First-principles data

When cerium monoxide (001) in Fm-3m (t_film = 14.8 Å) is calculated with GAM, the DOS within ~0.2 eV of EF is 4.794 states/eV per atom. When a sheet of Mg2Al2S3Te2 in P-3m1 (layer count 1) is calculated with SCAN+rVV10, the E_vac − E_CBM is 2.71 eV. We ran PET-OMat-S (machine-learned potential) on Sb-site Fe (FeSb) in tetradymite-type Sb2SeTe2 in R-3m (1-in-14 replacement) (remark: doubtful: it includes the strain energy of another functional's geometry) and found that its energy of substitution is 1.01 eV. When manganese distannide in I4/mcm is calculated with PBEsol+DMFT, the largest long-lived d-shell local moment in the paramagnetic state is 2.183 μB and the largest instantaneous d-shell magnetic moment is 2.761 μB.